DFT results

- Mg2In6Sn (space group P-1): r2SCAN second-order elastic constant C$_{24}$ 0.9 GPa, second-order elastic constant C$_{25}$ 0.3 GPa, second-order elastic constant C$_{26}$ -7.9 GPa, second-order elastic constant C$_{34}$ -0.5 GPa, second-order elastic constant C$_{35}$ 2.2 GPa, second-order elastic constant C$_{36}$ 4.8 GPa